| Compound | Symmetry | Case | Theory | E_f [eV] |
|---|---|---|---|---|
| As3La6Se2Te | P-1 | neutral vacant As site (Va_As) (site 2 of 2), 36-atom supercell, referenced to the pure elements | r²SCAN | 4.57 |